We ran rigid-ion Morse (force field) on GeSi2O6 (space group C2) and found that its cell volume per atom is 13.7 Å³/atom.
We ran PBE on ordered GaAs₀.₇₅P₀.₂₅ (space group P4̄3m) and found that its cell volume per atom is 23.0 Å³/atom.